DD-RSH-CAM with spin-orbit coupling gives Ba1 Hf1 K1 O6 Ta1 (F4̄3m, no. 216) a calculated energy by which the lowest direct gap exceeds the band gap with the DD-RSH-CAM functional of 0.00 eV.